Calculated properties

When the Al1 N4 Sc2 Y1(010) surface (space group C2/m) (slab thickness = 4.8 Å) is calculated with DFT (PBE), the mean distance to the nearest neighbour is 2.026 Å, the distance between the film's outermost nuclei is 3.212 Å and the shortest distance between two atoms is 1.847 Å.

We ran DFT (PBEsol) on the layered perovskite dipotassium manganese tetrafluoride(001) surface (slab thickness = 6.6 Å) and found that its mean distance to the nearest neighbour is 2.288 Å, its distance between the film's outermost nuclei is 4.148 Å and its shortest distance between two atoms is 2.074 Å.

When the calcium dicarbide-I(110) surface (space group I4/mmm) (slab thickness = 13.5 Å) is calculated with r2SCAN meta-GGA, the mean distance to the nearest neighbour is 1.695 Å, the distance between the film's outermost nuclei is 11.02 Å and the shortest distance between two atoms is 1.254 Å.

When the N3 Nb2 Ta1(010) surface (space group Amm2) (slab thickness = 7.4 Å) is calculated with DFT (PBE), the mean distance to the nearest neighbour is 2.148 Å, the distance between the film's outermost nuclei is 5.751 Å and the shortest distance between two atoms is 2.051 Å.

We ran DFT (PBE) on the Cu1 Ga1 S1 Se1(010) surface (space group Cc) (slab thickness = 11.7 Å) and found that its mean distance to the nearest neighbour is 2.310 Å, its distance between the film's outermost nuclei is 10.35 Å and its shortest distance between two atoms is 2.201 Å.

When the (11-20) surface of Ga3As2Sb (space group P3m1) (6.2 Å film) is calculated with DFT (PBEsol), the mean distance to the nearest neighbour is 2.490 Å, the distance between the film's outermost nuclei is 4.918 Å and the shortest distance between two atoms is 2.442 Å.

When the (100) surface of TaAs2 (space group C2/m) (8.1 Å film) is calculated with r2SCAN meta-GGA, the mean distance to the nearest neighbour is 2.608 Å, the distance between the film's outermost nuclei is 6.888 Å and the shortest distance between two atoms is 2.531 Å.

When the As2 Ru2 Sr1(100) surface (space group I4/mmm) (slab thickness = 8.3 Å) is calculated with DFT (PBEsol), the mean distance to the nearest neighbour is 2.555 Å, the distance between the film's outermost nuclei is 6.485 Å and the shortest distance between two atoms is 2.355 Å.

When the In1 N2 Sc1(110) surface (space group P4/mmm) (slab thickness = 9.1 Å) is calculated with DFT (PBEsol), the mean distance to the nearest neighbour is 2.211 Å, the distance between the film's outermost nuclei is 6.929 Å and the shortest distance between two atoms is 2.139 Å.

When a sheet of BiInSe2Te (space group R3m) (2 layers) is calculated with PBE+D3(BJ), the mean distance to the nearest neighbour is 2.876 Å, the height between the outermost atoms is 16.28 Å and the mean spacing of the layers is 9.508 Å.

We ran DFT (PBE) on the Au1 Ni1(10$\bar{1}$0) surface (space group R$\bar{3}$m) (slab thickness = 6.5 Å) and found that its mean distance to the nearest neighbour is 2.558 Å, its distance between the film's outermost nuclei is 5.418 Å and its shortest distance between two atoms is 2.424 Å.

We ran PBE+D3(BJ) on a sheet of 3R-NbSe2 (space group R3m) (2 layers) and found that its mean distance to the nearest neighbour is 2.597 Å, its height between the outermost atoms is 9.622 Å and its mean spacing of the layers is 6.247 Å.

When the Ni1 Pd1 Si2(010) surface (space group Pmc2$_1$) (slab thickness = 17.5 Å) is calculated with DFT (PBEsol), the mean distance to the nearest neighbour is 2.325 Å, the distance between the film's outermost nuclei is 16.32 Å and the shortest distance between two atoms is 2.287 Å.

When the anti-NiAs-type niobium(III) nitride(10$\bar{1}$0) surface (slab thickness = 7.7 Å) is calculated with DFT (PBE), the mean distance to the nearest neighbour is 2.156 Å, the distance between the film's outermost nuclei is 6.451 Å and the shortest distance between two atoms is 2.128 Å.

We ran DFT (PBEsol) on the rutile vanadium(IV) oxide(100) surface (space group P4$_2$/mnm) (slab thickness = 4.6 Å) and found that its mean distance to the nearest neighbour is 1.790 Å, its distance between the film's outermost nuclei is 4.144 Å and its shortest distance between two atoms is 1.787 Å.

We ran DFT (PBE) on the Bi1 Ru1 Y1(110) surface (space group F$\bar{4}$3m) (slab thickness = 9.4 Å) and found that its mean distance to the nearest neighbour is 2.729 Å, its distance between the film's outermost nuclei is 6.978 Å and its shortest distance between two atoms is 2.687 Å.

When the (001) facet of low cristobalite (silicon(IV) oxide) (slab thickness = 7.1 Å) is calculated with DFT (PBE), the mean distance to the nearest neighbour is 1.589 Å, the distance between the film's outermost nuclei is 6.310 Å and the shortest distance between two atoms is 1.527 Å.

We ran DFT (PBE) on the zinc-blende indium mononitride(110) surface (slab thickness = 10.7 Å) and found that its mean distance to the nearest neighbour is 2.147 Å, its distance between the film's outermost nuclei is 9.037 Å and its shortest distance between two atoms is 2.087 Å.

We ran DFT (PBEsol) on the (010) surface of TiPdSi2 (space group Pmc21) (9.5 Å film) and found that its mean distance to the nearest neighbour is 2.418 Å, its distance between the film's outermost nuclei is 8.833 Å and its shortest distance between two atoms is 2.348 Å.

When a (10$\bar{1}$0)-oriented slab of elemental ruthenium (thickness ≈ 9 Å, Mo substituted for the outermost Ru) is calculated with DFT-LDA, the mean distance to the nearest neighbour is 2.605 Å, the height between the outermost atoms is 7.649 Å and the distance from a replaced site to the nearest atom of the rest of the film is 2.605 Å.

When the Ag2 Nb1 O6 Ta1(11$\bar{2}$0) surface (space group R$\bar{3}$) (slab thickness = 5.5 Å) is calculated with DFT (PBEsol), the mean distance to the nearest neighbour is 1.925 Å, the distance between the film's outermost nuclei is 5.002 Å and the shortest distance between two atoms is 1.816 Å.

We ran DFT (PBE) on the (11-20) surface of Ga3Al2P5 (space group R3m) (3.9 Å film) and found that its mean distance to the nearest neighbour is 2.304 Å, its distance between the film's outermost nuclei is 2.338 Å and its shortest distance between two atoms is 2.299 Å.

When the (010) surface of Ga2AlAs3 (space group Imm2) (18.1 Å film) is calculated with r2SCAN meta-GGA, the mean distance to the nearest neighbour is 2.442 Å, the distance between the film's outermost nuclei is 16.48 Å and the shortest distance between two atoms is 2.420 Å.

When a two-dimensional crystal of S1 Se1 V1 (space group P3m1) (2-layer-thick film) is calculated with PBE+D3(BJ), the mean distance to the nearest neighbour is 2.381 Å, the height between the outermost atoms is 8.779 Å and the mean spacing of the layers is 5.630 Å.